## hexagonal Rb₂O (rubidium oxide) [P6₃/mmc]
r²SCAN results
magnetization M: 0.0 μB/atom

## trigonal Cs-Au-Bi compound Cs₂AuBi [P3̄m1]
r2SCAN+rVV10 results
magnetization M: 0.0 μB/atom

## orthorhombic Sr₂HgS₃ (strontium mercury sulfide) [Cmcm]
r²SCAN results
magnetization M: 0.0 μB/atom

## rhombohedral Rb₃CuC₄ (rubidium copper carbide) [R3̄m]
r²SCAN results
magnetization M: 0.0 μB/atom

## α-SnCsBr₃
r²SCAN results
magnetization M: 0.0 μB/atom

## orthorhombic Rb₂LiTaO₄ (rubidium lithium tantalum oxide) [Cmc2₁]
r2SCAN+rVV10 results
magnetization M: 0.0 μB/atom

## CdV2O5Cl2 [C2/m]
r2SCAN+rVV10 results
magnetization M: 0.0 μB/atom

## tetragonal CsF₄ (cesium fluoride) [I4̄2d]
r²SCAN results
magnetization M: 0.0 μB/atom